DFT results

bilayer of a-HfO₂ on top of a-Al₂O₃, Hf atom (bonded to 6 O at 1.99 to 2.22 Å; 2.4 Å from the defect's centre; 1.7 Å into the amorphous HfO2 from the interface) at an O vacancy (charge +2; 0.1 Å into the amorphous Al2O3 from the interface) in a stack by HSE (remark: one small model of the interface; includes a wider rearrangement of the stack; atoms move off their sites; a lower structure may be missing) → ground-state intrinsic atomic orbital (IAO) charge on the hafnium atom 1.57 e